Simulation summary

HSE06 hybrid DFT gives an Au_Ge center in chalcopyrite CdGeAs2 in I-42d (1/8 substitution) (remark: doubtful: it includes the strain energy of another functional's geometry) a substitution energy of 2.18 eV.
DFT (PBEsol) predicts that W substituting for Mg in Mg2C in Fm-3m (1 in 32) (remark: doubtful) has a substitution energy of 2.86 eV.
r2SCAN meta-GGA predicts that an Al_In center (site 2 of 2) in GaIn3As2Sb2 in Pmm2 (1/12 substitution) has a substitution energy of -0.22 eV.
r2SCAN meta-GGA predicts that vanadium at the molybdenum position in ordered W0.8Mo0.2 in I4/m (1/5 substitution) has a substitution energy of -0.49 eV.
PET-MAD-S 1.6 (machine-learned potential) gives a Na_Pb center (site 4 of 4) in Pb7STe6 in C2/m (1/21 substitution) a substitution energy of -1.22 eV.
HSE06+D3(BJ) predicts that a Ta_V center in 1T-VS2 (1/9 substitution) (remark: doubtful: it includes the strain energy of another functional's geometry) has a substitution energy of -0.58 eV.
DFT (PBEsol) gives a Cd_Cu center in ZnCu2RuY4 in R-3m (1/8 substitution) a substitution energy of -0.20 eV.
DFT (PBEsol) predicts that a Zn_Pd center in Cu2PdLa5 in Fmmm (1/4 substitution) has a substitution energy of 1.03 eV.
DFT (PBEsol) predicts that a Nb_Ti center (site 4 of 4) in Ti4O7 in P-1 (1/16 substitution) (remark: doubtful) has a substitution energy of 1.73 eV.
PET-OMat-S (machine-learned potential) gives a Ti_Nb center in C40 NbGe2 (1/9 substitution) a substitution energy of -0.25 eV.
HSE06 hybrid DFT gives an Al_Ge center (4-fold site) in PtCu4Ca2Ge3 in C222 (1/9 substitution) a substitution energy of -0.67 eV.
r2SCAN meta-GGA predicts that a Ni_Pt center (next to 8 Pt and 4 V) in Pt6VTi in P4/mmm (1/24 substitution) (remark: doubtful) has a substitution energy of 0.51 eV.
r2SCAN meta-GGA predicts that Zn substituting for In in Hf6In2S in Fm-3m (1 in 8) has a substitution energy of 1.03 eV.
DFT (PBEsol) predicts that an In_Cd center (site 4 of 7) in Cd7SSe2Te4 in Cm (1/14 substitution) has a substitution energy of 0.69 eV.
DFT (PBEsol) predicts that an In_Si center (8-fold site) in Fe5USi3 in P4/mmm (1/12 substitution) (remark: doubtful) has a substitution energy of 2.72 eV.
DFT-LDA predicts that a Li_Nb center in Nb6Mg3O11 in P-3m1 (1/12 substitution) (remark: doubtful: it includes the strain energy of another functional's geometry) has a substitution energy of 1.05 eV.
DFT-LDA predicts that a Cu_Ga center in GaP (1/27 substitution) (remark: doubtful: it includes the strain energy of another functional's geometry) has a substitution energy of 1.73 eV.
r2SCAN+D3(BJ) gives a Ga_B center in AlIn2BSb4 in Pmm2 (1/4 substitution) a substitution energy of -2.19 eV.
AM05 gives a Hg_Al center in AlCuRh2 in P4/mmm (1/8 substitution) (remark: doubtful: it includes the strain energy of another functional's geometry) a substitution energy of 3.24 eV.
DFT (PBEsol) predicts that a Pt_Mg center in MgGeAs2 in I-42d (1/8 substitution) has a substitution energy of 1.23 eV.
PET-OMat-S (machine-learned potential) gives a Hf_Eu center in Fe2EuSi2 in I4/mmm (1/5 substitution) a substitution energy of -0.01 eV.
r2SCAN meta-GGA predicts that Co substituting for Sc in ScAlO3 perovskite in Pnma (1 in 8) has a substitution energy of 7.49 eV.
r2SCAN meta-GGA predicts that a Sc_Ir center in A15 IrMo3 (1/8 substitution) has a substitution energy of 1.05 eV.
r2SCAN+rVV10 gives a K_Sr center in tetragonal TiSrO3 in I4/mcm (1/8 substitution) a substitution energy of 4.80 eV.
r2SCAN meta-GGA predicts that a Sb_S center (site 3 of 3) in CdMgSSe in P3m1 (1/9 substitution) has a substitution energy of 3.60 eV.
r2SCAN+D3(BJ) gives a S_Te center (6-fold site) in Nb3Te4 in P63/m (1/16 substitution) a substitution energy of -1.20 eV.
DFT (PBEsol) predicts that a Pt_Ta center in Cr2Ta in Fd-3m (1/8 substitution) has a substitution energy of 0.05 eV.
HSE06 hybrid DFT gives a Nb_Hf center in MoZr2HfN4 in P3m1 (1/4 substitution) (remark: doubtful: it includes the strain energy of another functional's geometry) a substitution energy of 0.68 eV.
SevenNet-l3i5 (machine-learned potential) gives a Ru_Mn center in rocksalt MnN (1/16 substitution) (remark: not the ground state) a substitution energy of 1.90 eV.
rVV10 predicts that a S_Se center (site 3 of 5) in ordered Hf0.4Zr0.6Se2 in P-1 (1/20 substitution) has a substitution energy of -0.60 eV.
BLYP predicts that a Sb_Y center in scheelite-type VYO4 (1/4 substitution) (remark: doubtful: it includes the strain energy of another functional's geometry) has a substitution energy of 7.76 eV.
HSE06 hybrid DFT predicts that a Li_Cu center in Al8Cu3Ru in Pm-3m (1/6 substitution) has a substitution energy of 1.16 eV.